Computed values

Task: estimate the DFT-PBE result for CdSeTeZn (space group P3m1, No. 156) (+1.5% equibiaxial strain in (101̄0)).
Answer: c-axis length 7.257 Å, calculated density 5.327 g/cm3, mean NN distance 2.594 Å, shortest center-to-vertex distance in the Te coordination polyhedron 2.674 Å, longest center-to-vertex distance in the Te coordination polyhedron 2.877 Å and strain perpendicular to the (101̄0) plane -1.262 %

Q: What does DFT-PBEsol give for cubic perovskite Cl₃CsSn?
A: The average electron effective mass is 0.14 mₑ.

Task: estimate the HSE06@PBE result for GaP (space group R3̄m, No. 166) (+2% equibiaxial strain in (112̄0)).
Answer: calculated band-gap energy 1.2 eV
In experiments on unstrained GaP (F-43m), the band gap is 2.26 eV (approximate).

Task: estimate the DFT-PBEsol result for a sheet of VFeBr6 (+1.6% biaxial strain in its plane) (remark: not the ground state).
Answer: magnetic moment per atom 0.8 Bohr magnetons per atom